According to DFT (PBE), orthorhombic SnRu2Sr3O9 [Cmmm] has an E_f of -1.9 eV per atom.

According to DFT (PBEsol), tetragonal NbTaC2 [P4/mmm] (+0.75% equibiaxial strain in (110)) has a computed E_gap of 0.0 eV.

According to r2SCAN+D3(BJ)-ATM, GeSi5N8 [I-4] (+1.5% biaxial strain in the (100) plane) has a computed E_gap of 4.2 eV.

According to LAK, BaSr2Sn3O9 [P-3m1] has a conduction-band effective mass of 0.24 m₀.